| Formula | Space group | Method | Result |
|---|---|---|---|
| TaW2 | No. 139 | r2SCAN | mean Bader basin volume (Ta) 14.5 Å³; mean Bader basin volume (W) 17.4 Å³ |
| CaPbSiO5 | C2/c | r2SCAN | mean Bader basin volume (Ca) 12.5 Å³; mean Bader basin volume (Pb) 13.3 Å³; mean Bader basin volume (Si) 2.9 Å³; mean Bader basin volume (O) 15.1 Å³ |
| Ba2Ni(PO4)2 | No. 14 | r2SCAN+U | mean Bader basin volume (Ba) 24.9 Å³; mean Bader basin volume (Ni) 9.2 Å³; mean Bader basin volume (P) 2.8 Å³; mean Bader basin volume (O) 15.5 Å³ |
| Y2NiPtO6 | No. 14 | r2SCAN+U | mean Bader basin volume (Y) 11.9 Å³; mean Bader basin volume (Ni) 8.5 Å³; mean Bader basin volume (Pt) 12.2 Å³; mean Bader basin volume (O) 11.6 Å³ |
| Sc4Zr | No. 87 | r2SCAN | mean Bader basin volume (Sc) 18.3 Å³; mean Bader basin volume (Zr) 48.8 Å³ |
| YNi2PaO6 | No. 14 | r2SCAN+U | mean Bader basin volume (Y) 12.3 Å³; mean Bader basin volume (Ni) 10.4 Å³; mean Bader basin volume (Pa) 15.4 Å³; mean Bader basin volume (O) 13.0 Å³ |
| SeI2 | Fd-3m | r2SCAN+rVV10 | mean Bader basin volume (Se) 28.6 Å³; mean Bader basin volume (I) 47.7 Å³ |
| Hf6CoSb2 | No. 189 | r2SCAN | mean Bader basin volume (Hf) 17.5 Å³; mean Bader basin volume (Co) 20.5 Å³; mean Bader basin volume (Sb) 29.1 Å³ |